WSi$_3$C$_4$ in Amm2, No. 38 was studied in HSE, where its average DOS within approximately ±0.2 eV of the Fermi level equals 0.133 states/eV per atom, its arithmetic mean of the Voigt and Reuss shear moduli equals 128.6 GPa, its Young's modulus (Voigt–Reuss–Hill average) equals 324.7 GPa, its Poisson's ratio (Voigt–Reuss–Hill average) equals 0.263, its longitudinal acoustic velocity (polycrystalline average) equals 8.195 km/s and its transverse sound velocity v$_t$ of the polycrystalline aggregate equals 4.648 km/s.

Within r²SCAN, Hf$_2$Zr$_2$CN$_3$ in Pmm2, No. 25 is found to have an average DOS within approximately ±0.2 eV of the Fermi level of 0.296 states/eV per atom.

MoP$_2$ (molybdenum diphosphide) in Cmc2$_1$, No. 36 (applied [001]–[010] shear of +2.25%) was studied in DFT-LDA, where its average DOS within approximately ±0.2 eV of the Fermi level equals 0.176 states/eV per atom, its E(ε) − E(0) equals 3.678 meV atom⁻¹ and its shear stress equals 3.663 GPa.

Within r²SCAN+D3(BJ)-ATM, TaV$_2$ Laves phase in Fd$\bar{3}$m, No. 227 ((111) in-plane biaxial strain of -0.8%) is found to have an average DOS within approximately ±0.2 eV of the Fermi level of 1.474 states/eV per atom, an E(ε) − E(0) of 0.630 meV atom⁻¹ and a half-trace of the in-plane stress tensor (compression negative) of -1.423 GPa.

Within r²SCAN, Nb$_2$Si in I4/mcm, No. 140 (keeping the Zr$_2$Si lattice) is found to have an average DOS within approximately ±0.2 eV of the Fermi level of 0.658 states/eV per atom.

Within HSE, Cu$_2$Sn$_2$As$_3$Sb in C2, No. 5 is found to have an average DOS within approximately ±0.2 eV of the Fermi level of 0.348 states/eV per atom.

Within GGA-PBEsol, Zr$_2$PdBi$_3$ in P$\bar{4}$m2, No. 115 (keeping the Zr$_2$PdSb$_3$ lattice) is found to have an average DOS within approximately ±0.2 eV of the Fermi level of 0.593 states/eV per atom.

Within HSE, Zr$_2$VC$_3$ in P$\bar{3}$m1, No. 164 (keeping the Ta$_2$VC$_3$ lattice) is found to have an average DOS within approximately ±0.2 eV of the Fermi level of 0.270 states/eV per atom.

Within GGA-PBEsol, LaHfNi2Ge2 in P-3m1 (on the lattice of LaTiNi2Ge2) is found to have an average DOS within approximately ±0.2 eV of the Fermi level of 0.551 states/eV per atom, a ħω_p (directional average) of 3.434 eV, an ω$_p$ (basal plane) of 3.263 eV, an unscreened plasma frequency along c of 3.752 eV, a mean ρ$_0$ × λ over crystal directions of 17.04 10⁻¹⁶ Ω m² and a ρ$_{0λ}$ within the basal plane of 18.91 10⁻¹⁶ Ω m².

Within r²SCAN+SOC, WNbMo$_4$ in P$\bar{3}$m1, No. 164 (remark: doubtful) is found to have an average DOS within approximately ±0.2 eV of the Fermi level of 0.489 states/eV per atom.

Within GGA-PBEsol, ScB$_3$As$_4$ in P$\bar{4}$m2, No. 115 is found to have an average DOS within approximately ±0.2 eV of the Fermi level of 0.478 states/eV per atom.

fluorite-type PtSn2 in Fm-3m was studied in SCAN, where its average DOS within approximately ±0.2 eV of the Fermi level equals 0.307 states/eV per atom and its average Fermi velocity equals 9.121 10⁵ m/s.